Calculated properties

Crystal	Space group	Method	Formation enthalpy [eV/atom]
GdO	P-3m1	DFT (r2SCAN)	-3.03